Computed values

the gas-phase reaction MoCl5(OtBu) → MoCl5 + OtBu was studied in PBE0-D3(BJ), where its R(Mo-O_LG) in the reactant, LG = leaving group equals 1.775 Å, its total WMBO to the leaving ligand equals 1.23, its relaxed force constant of the dissociating bond equals 504 N/m, its total Bader charge of the departing ligand in the reactant complex equals -0.21 e and its vertical bond dissociation energy, electronic energy only equals 325 kJ/mol.

the gas-phase reaction MoCl3(OiPr)2 → MoCl3(OiPr) + OiPr was studied in PBE0-D3(BJ), where its R(Mo-O_LG) in the reactant, LG = leaving group equals 1.802 Å, its total WMBO to the leaving ligand equals 1.12, its relaxed force constant of the dissociating bond equals 438 N/m, its total Bader charge of the departing ligand in the reactant complex equals -0.37 e and its vertical bond dissociation energy, electronic energy only equals 399 kJ/mol.

Within PBE0-D3(BJ), the gas-phase reaction MoOF3 → MoF3 + O is found to have a R(Mo-O_LG) in the reactant, LG = leaving group of 1.646 Å, a total WMBO to the leaving ligand of 2.01, a relaxed force constant of the dissociating bond of 929 N/m, a total Bader charge of the departing ligand in the reactant complex of -0.78 e and a vertical bond dissociation energy, electronic energy only of 643 kJ/mol.